compound	case	functional	remark	slab LUMO energy vs. vacuum after reaction, with any gas-phase product removed [eV]
slab of Si(111) whose top-layer atoms are each capped with one H	etch step (*Si)GeHF2 + HCl(g) → *SiH + GeHClF2(g) (HCl breaking the last Ge-Si back bond), A_cell = 1.15 nm²	r2SCAN+rVV10	its k-points omit Γ, so the gap may be too wide	-3.62